Calculated properties

Calculations on a Cu atom occupying a La lattice site (CuLa) in hexagonal La$_{2}$O$_{3}$ (P$\bar{3}$m1, No. 164) (charge -1, spin 1/2, about Cs symmetry, nucleus: La with 7 O at 2.36 to 2.82 Å, 4.03 Å from the atom with the most spin, mean of 2 alike) with HSE06 (remark: hardly checked against measurements for such a metal; the isotropic part lacks core polarization) yield an A$_{iso}$(¹³⁹La) of 9.39 MHz and an anisotropic ¹³⁹La hyperfine coupling constant b (A∥ = a + 2b) of 1.87 MHz.